(100)-oriented orthorhombic In3AsSSe2 surface (#31), 10.3 Å thick / r²SCAN / surface energy: 0.4 J/m²
orthorhombic AlGaPdRu (#47), gallium-site cadmium, 1 of 8 replaced / HSE / density of states within about 0.4 eV of the Fermi level: 0.162 states/eV per atom
(110)-oriented tetragonal Fe4Mo surface (#87), 4.5 Å thick / GGA-PBEsol / surface energy: 3.2 J/m²
hexagonal Ti4SiC2S (#187), carbon-site boron, 1 of 8 replaced / GGA-PBEsol / density of states within about 0.4 eV of the Fermi level: 0.334 states/eV per atom
triclinic SnPd2BaSb (#2) / HSE / density of states within about 0.4 eV of the Fermi level: 0.420 states/eV per atom
monoclinic Sn2Ge3 (#12), germanium-site antimony (site 2 of 3), 1 of 18 replaced / SOGGA11 / density of states within about 0.4 eV of the Fermi level: 0.222 states/eV per atom
monoclinic MoTiS4 (#8), freestanding sheet, 1-layer / HSE06+D3(BJ) (remark: doubtful: this k-mesh is coarse for a metal) / electron affinity: 6.1 eV
rhombohedral Bi4Ga3AlCd4Te4 (#160) / SevenNet-0 (machine-learned potential) / formation energy: -0.2 eV per atom
trigonal CdSb2O6 (#162), antimony-site tin, 1 of 6 replaced / vdW-DF / net spin moment of the cell: 1 μB / largest spin moment on one atom: 0.104 μB
triclinic MoSCl3 (#2) / N12 / largest spin moment on one atom: 0.793 μB
orthorhombic Mo2WHfSi8 (#65), neutral hydrogen interstitial defect, 24-site supercell, all Δμ = 0 relative to the elemental phases / GGA-PBEsol / formation energy: 0.3 eV
Al5As3Sb2 (Imm2), (010) surface, 10.4 Å film / HSE / mean distance to the nearest neighbour: 2.490 Å / distance between the film's outermost nuclei: 8.778 Å / shortest distance between two atoms: 2.425 Å
Ca2AlSi (Amm2) / DFT-LDA / lowest optical phonon at the zone centre (negative if imaginary): 152.5 cm⁻¹
monoclinic In2ScYN4 (#12), neutral copper interstitial defect, 32-atom supercell / optB88-vdW / computed widest gap near the Fermi level: 0.902 eV / computed gap between filled and empty levels: 0.000 eV
tetragonal SnZn4Cu5 (#123) / GGA-PBEsol / density of states within about 0.4 eV of the Fermi level: 0.249 states/eV per atom
(100)-oriented tetragonal Mo4Ta5 surface (#139), 4.8 Å thick / HSE / computed band gap: 0.0 eV